- orthorhombic tantalum(V) nitride (space group No. 63), Ti_{Ta} center, at the 4c position, 6 × N at ⟨d⟩ = 2.08 Å: DD-RSH-CAM distance from the Ti atom to its nearest neighbour, N (charge +3) 2.01 Å, displacement of the Ti atom from the lattice site (charge +3) 0.19 Å
- bare TiN(100), reaction Hf(NEtMe)4 → C12H31HfN4* + H* (by C-H scission, with the H going to the surface's N; Hf(NEtMe)4 = tetrakis(ethylmethylamido)hafnium), 1.16 nm² cell: RPBE//r2SCAN+rVV10 (remark: not checked against measurements) reaction energy (from the separated reactants to the adsorbed products) 2.79 eV
- tetragonal Ge3IrLa (space group No. 107), geometry optimized at the r²SCAN level: PBEsol + Boltzmann transport with a constant mean free path (remark: the same calculation in r2SCAN missed its lab check) apparent carrier density from the size of the mean Hall coefficient at 295 K 3.37 ×10²² cm⁻³, Hall mobility at 295 K per nm of mean free path 0.852 cm²/(V s)
- interstitial hydrogen near the Si(001)/SiO2 interface (model 2), 1.9 Å into the Si from interface 2, bonded to 2 Si at charge +1, bonded to 1 Si at charge -1: HSE06 hybrid DFT (remark: one site in one model) net spin moment (charge state +1) 0.00 μB, length of the H atom's shortest bond, to Si (charge state +1) 1.667 Å, intrinsic atomic orbital (IAO) charge of the H atom (charge state +1) -0.14 e
- cubic gallium arsenide (space group No. 216), arsenic recoil atom, 144-atom simulation box at 0 K, individual trajectory at recoil energy 24.8 eV, 4 bonded Ga neighbours, impulse along [-0.08 -1 -0.75] at 33° to the direction towards one of them, As atom 4.0 Å forward along the recoil axis and 0.6 Å off it: r2SCAN molecular dynamics kinetic energy of the struck atom (at 59.69 fs) 3.86 eV, kinetic energy of the struck atom (at 89.91 fs) 1.44 eV, kinetic energy of the struck atom (at 136.77 fs) 0.90 eV, kinetic energy of the struck atom (at 200.53 fs) 0.82 eV, kinetic energy of the struck atom (at 301.92 fs) 0.17 eV, kinetic energy of the struck atom (at 452.62 fs) 1.04 eV
- reaction Ni(dmap)* → Ni(CH3N(CH2)CH2CH(CH3)O)* + H* on Ni(111), dmap: 1-dimethylamino-2-propoxide: RPBE//rev-vdW-DF2 activation barrier from the adsorbed reactant 1.58 eV
- amorphous oxide with a metal composition of In:Ga:Zn = 1:2:1, O atom (bonded to 2 In and 2 Zn; 3.59 Å from the defect) at interstitial H (charge -1; as H on metal; nearest metals Zn at 1.8 Å, In at 1.9 Å, Zn at 2.8 Å, Ga at 3.0 Å and Zn at 3.2 Å): HSE06 on r2SCAN geometries (remark: such values missed their lab check; a learned potential made the glass; usually not the lowest form at this charge; includes a lasting rearrangement of the glass) quadrupole coupling C_Q of ¹⁷O -1.72 MHz
- gas-phase reaction W(OiPr)6 → W(OiPr)5 + OiPr: r2SCAN-D4//PBE0-D3(BJ) (remark: not checked against measurements) bond dissociation enthalpy at 298 K 336.6 kJ/mol
- gaseous Pt(acac), name: (acetylacetonato)platinum: binary-encounter-Bethe (BEB) theory on Hartree-Fock orbitals with an ωB97M-V threshold (remark: not checked against measurements; Hartree-Fock's electronic state may differ from DFT's) total electron-impact ionization cross section at 50 eV 19.0 Å², total electron-impact ionization cross section at 70 eV 20.4 Å², total electron-impact ionization cross section at 100 eV 20.3 Å², total electron-impact ionization cross section at 200 eV 16.6 Å², total electron-impact ionization cross section at 500 eV 10.0 Å², total electron-impact ionization cross section at 1000 eV 6.15 Å²
- gaseous PdCp, name: (cyclopentadienyl)palladium: binary-encounter-Bethe (BEB) theory on Hartree-Fock orbitals with an ωB97M-V threshold (remark: not checked against measurements; Hartree-Fock's electronic state may differ from DFT's; a structure keeps a stray imaginary mode) electron-impact ionization rate coefficient (Maxwellian electrons, kT = 2 eV) 1.4e-15 m³/s, electron-impact ionization rate coefficient (Maxwellian electrons, kT = 3 eV) 7e-15 m³/s, electron-impact ionization rate coefficient (Maxwellian electrons, kT = 5 eV) 3.2e-14 m³/s, electron-impact ionization rate coefficient (Maxwellian electrons, kT = 10 eV) 1.3e-13 m³/s
- substitutional Br at the Si site 3.0 Å below the Co/Si-terminated CoSi(100) surface: r2SCAN+rVV10 on rescaled rev-vdW-DF2 geometries (remark: the same calculation in rev-vdW-DF2 missed its lab check on pure metals; the slab may have a lower magnetic state; the clean slab may be magnetic) substitution energy (Br taken from gaseous HBr minus ½ H2, Si returned to solid Si) 5.44 eV
- C (space group Fd-3m), vacancy of C, charge -1, spin 3/2, about Td symmetry, nucleus: C with 3 C at 1.50 Å, with the most spin, mean of 4 alike: r2SCAN on HSE06 geometries net spin on the atom (in its Voronoi cell) 0.589 electrons